Calculations on hafnium titanate (HfTiO4) (C2/m) with DFT-PBEsol (remark: doubtful) yield a mean atomic volume of 12.5 Å^3/atom.